ordered Hf0.5Zr0.5O2 (P-1), substitutional cadmium impurity at the hafnium site (Cd_{Hf}), chemically ordered alloy
functional: r2SCAN meta-GGA
remark: this charge state isn't settled
distance from the Cd atom to its nearest neighbour, O (charge +1): 2.22 Å
displacement of the Cd atom from the lattice site (charge +1): 0.25 Å

tetragonal HfSiO4 (hafnium(IV) silicate) (I4_1/amd), substitutional cadmium impurity at the hafnium site (Cd_{Hf})
functional: DD-RSH-CAM
remark: this charge state isn't settled
distance from the Cd atom to its nearest neighbour, O (charge +2): 2.04 Å
displacement of the Cd atom from the lattice site (charge +2): 0.39 Å
distance from the Cd atom to its nearest neighbour, O (charge 0): 2.15 Å
displacement of the Cd atom from the lattice site (charge 0): 0.24 Å
distance from the Cd atom to its nearest neighbour, O (charge -1): 2.20 Å
displacement of the Cd atom from the lattice site (charge -1): 0.08 Å